DFT results

| Crystal | Space group | System | Functional | Remark | Result |
|---|---|---|---|---|---|
| Ga3NPSb | P3m1 | (11-20) surface, 3.7 Å film | DFT (r2SCAN) | - | theoretical minimum direct band gap 2.167 eV |
| CuGaO6Si2 | R3 | - | DD-PBE0 | doubtful | theoretical largest energy gap near the Fermi level 3.266 eV |
| Zr2NbSb | P4/mmm | - | N12 | - | theoretical bandgap energy 0.0 eV |
| (110)-oriented PbSr3Te4 surface | P4/mmm | t_film = 6.6 Å | vdW-DF2 | doubtful: it includes the strain energy of another functional's geometry | γ_surf 0.3 J/m^2 |